Calculated properties

HSE06-D3//r²SCAN+rVV10 run on trisilylamine adsorbed on bare α-quartz SiO2(0001), closed by siloxane bridges, 0.70 intact molecules per nm² (remark: not checked against measurements) finished: ΔE_ads (negative means binding) = -0.61 eV